Cu₄AuGa (Pmmn, no. 59)
functional: r2SCAN
⟨q_Bader⟩(Cu): 0.07 e
⟨q_Bader⟩(Au): -0.67 e
⟨q_Bader⟩(Ga): 0.37 e

Re₇B₃ (P6₃mc, no. 186)
functional: r2SCAN
⟨q_Bader⟩(Re): 0.24 e
⟨q_Bader⟩(B): -0.56 e

AlCr₃VS₈ (R3m, no. 160)
functional: r2SCAN
⟨q_Bader⟩(Al): 2.34 e
⟨q_Bader⟩(Cr): 1.40 e
⟨q_Bader⟩(V): 1.61 e
⟨q_Bader⟩(S): -1.02 e

C4H6CuN6Na2O4 (P2/c)
functional: r²SCAN+rVV10
⟨q_Bader⟩(Na): 0.90 e
⟨q_Bader⟩(Cu): 1.13 e
⟨q_Bader⟩(C): 0.83 e
⟨q_Bader⟩(O): -1.29 e
⟨q_Bader⟩(N): -0.23 e
⟨q_Bader⟩(H): 0.05 e

Mg₅Si₃ (I4/mcm, no. 140)
functional: r2SCAN
⟨q_Bader⟩(Mg): 1.53 e
⟨q_Bader⟩(Si): -2.55 e

Ba₇Pd₅ (C2/m, no. 12)
functional: r2SCAN
⟨q_Bader⟩(Ba): 1.08 e
⟨q_Bader⟩(Pd): -1.52 e

ThSc₃Ru₄ (R-3m, no. 166)
functional: r2SCAN
⟨q_Bader⟩(Th): 1.18 e
⟨q_Bader⟩(Sc): 1.52 e
⟨q_Bader⟩(Ru): -1.44 e

YRhIn₂ (Cmcm, no. 63)
functional: r2SCAN
⟨q_Bader⟩(Y): 1.67 e
⟨q_Bader⟩(Rh): -1.39 e
⟨q_Bader⟩(In): -0.14 e

AgCd₂AlS₄ (I-42m, no. 121)
functional: r2SCAN
⟨q_Bader⟩(Ag): 0.43 e
⟨q_Bader⟩(Cd): 0.95 e
⟨q_Bader⟩(Al): 2.35 e
⟨q_Bader⟩(S): -1.17 e

Mg30MnVO32 (P4/mmm)
functional: r²SCAN+U
⟨q_Bader⟩(Mg): 1.74 e
⟨q_Bader⟩(Mn): 1.46 e
⟨q_Bader⟩(V): 1.44 e
⟨q_Bader⟩(O): -1.73 e

Sc₆NiGa₃ (P2₁/m, no. 11)
functional: r2SCAN
⟨q_Bader⟩(Sc): 1.33 e
⟨q_Bader⟩(Ni): -2.56 e
⟨q_Bader⟩(Ga): -1.81 e

YAuGa (P-6m2)
functional: r2SCAN
⟨q_Bader⟩(Y): 1.76 e
⟨q_Bader⟩(Au): -1.47 e
⟨q_Bader⟩(Ga): -0.29 e